Calculated properties

We ran DD-RSH-CAM on MgZnSe$_{2}$ (Pmn2$_{1}$) and found that its calculated band gap by DD-RSH-CAM is 3.77 eV.